DFT results

rev-vdW-DF2 predicts that the elementary step P(CH3)3* → P(CH3)2* + CH3* on θ-CuAl2(001) with Al termination (remark: not checked against measurements) has a ΔEr (each adsorbed species calculated separately) of -0.20 eV. rev-vdW-DF2//r²SCAN+rVV10 gives the reaction RuCp2 → C10H9Ru* + H* (by C-H scission; RuCp2 = bis(cyclopentadienyl)ruthenium) at a full inhibitor layer of 3-hexyne (bound by hexyne → C6H9* + ½ H2; 3.2 per nm²) on bare Ru(0001) (1.57 nm² cell) (remark: not checked against measurements; the inhibitors move aside, over an unknown barrier) a reaction energy to the adsorbed products, relative to the separated reactants of 1.79 eV. HSE06-D3(BJ)//r²SCAN+rVV10 predicts that the reaction O-H* + Mo(NtBu)2(NMe2)2 → O-Mo(NtBu)2(NMe2)* + HNMe2 (Mo(NtBu)2(NMe2)2 = bis(tert-butylimido)bis(dimethylamido)molybdenum) at a full inhibitor layer of (dimethylamino)trimethylsilane (bound by SiMe3(NMe2) + H* → SiC3H9* + C2H7N; 2.7 per nm²), less one molecule per cell, on amorphous Al2O3 with 7.2×10¹⁴ OH/cm² (1.11 nm² surface unit cell) (remark: not checked against measurements; a surface atom is drawn up, over an unknown barrier; one patch of a glass that a learned potential made; the slab has a lower form) has a reaction energy to the adsorbed products, relative to the separated reactants of -1.06 eV and a reaction energy to the fully separated products, referenced to the separated reactants of -0.89 eV. HSE06-D3(BJ)//r²SCAN+rVV10 gives the reaction [C2H2N3]* + Ru(tmm)(CO)3 → [C2H2N3]Ru(tmm)(CO)2* + CO (Ru(tmm)(CO)3 = tricarbonyl(trimethylenemethane)ruthenium) at a full inhibitor layer of 1,2,4-triazole (bound by triazole + NH2* → C2H2N3* + NH3; 3.4 per nm²), less one molecule per cell, on a-Si3N4 with an areal density of 4.3 per nm² for NH2 and 4.3 per nm² for NH (1.16 nm² surface unit cell) (remark: not checked against measurements; its edge-sharing tetrahedra may be unusually reactive; one patch of a glass that a learned potential made; the slab has a lower form) a reaction energy to the adsorbed products, relative to the separated reactants of 0.14 eV. RPBE//r²SCAN+rVV10 predicts that the etch step *CuBr + *Br → CuBr2(g) (the Cu is an adatom, and takes Br from the terrace) on Cu(100) with a terrace Br coverage of 3.9 nm⁻² (surface unit cell of 1.01 nm²) (remark: not checked against measurements) has an energy change of the surface reaction up to the adsorbed products, without desorption of -0.23 eV. r²SCAN+rVV10//rev-vdW-DF2 predicts that the reaction SiClI3* → SiI3* + Cl* on Si-terminated ZrSi2(021) (axes c < a < b) (remark: not checked against measurements) has a ΔEr (each adsorbed species calculated separately) of -1.88 eV. ωB97M-V//r²SCAN+rVV10 predicts that the reaction Si-H* + SiHCl3 → Si-Cl* + SiH2Cl2 on Si0.5Ge0.5(100)-(2×1), with one H on each dimer atom (1.22 nm² cell) (remark: not checked against measurements; one random arrangement of the alloy) has a reaction energy to the adsorbed products, relative to the separated reactants of -0.31 eV, a reaction energy to the fully separated products, referenced to the separated reactants of -0.01 eV and a by-product desorption energy of 0.30 eV. rev-vdW-DF2//r²SCAN+rVV10 gives the etch step Cl2(g) → Cl (near the surface, with no covalent bond to it) + Cl (on a further Si), with none of the surface's bonds parted (the first reaction of Cl2 near the Si-Ge back bond of (*Ge)SiCl3; once the site has reacted with 2 Cl2; Ge in place of two of the site's Si neighbours) on Cl-terminated Si(100)-(2×1), one Cl per dimer atom (surface unit cell of 1.18 nm²) (remark: not checked against measurements; includes the strain of a crowded layer; the product is barely a minimum) an energy of reaction, separated reactants to product of 0.96 eV. optB88-vdW//rev-vdW-DF2 predicts that the reaction Ta(N(CH3)2)2(NH)* + H* → Ta(N(CH3)2)(NH)* + HN(CH3)2* on N-terminated ε-TaN(10-11) (remark: this method puts whole depositions too far uphill) has a ΔEr (each adsorbed species calculated separately) of 1.24 eV. RPBE//rev-vdW-DF2 predicts that the reaction Ti(Cp)* → Ti* + (Cp)* on Si-terminated TiSi(210) (axes b < c < a) (remark: this method puts whole depositions too far uphill) has a ΔEr (each adsorbed species calculated separately) of 1.68 eV. r²SCAN+rVV10//rev-vdW-DF2 gives Si-terminated CoSi2(111): SiHOC(CH3)(CHC(CH3)(O))* -> SiOC(CH3)(CHC(CH3)(O))* + H* (remark: not checked against measurements) a ΔEr (each adsorbed species calculated separately) of 0.17 eV. RPBE//rev-vdW-DF2 predicts that the formation of cyclo[CH(SiH)CHCHCHCH]* and H* from cyclo[CH(SiH2)CHCHCHCH]* on the Si termination of MnP-type RhSi(011) (lattice constants b < a < c) (remark: not checked against measurements) has a ΔEr (each adsorbed species calculated separately) of 0.05 eV.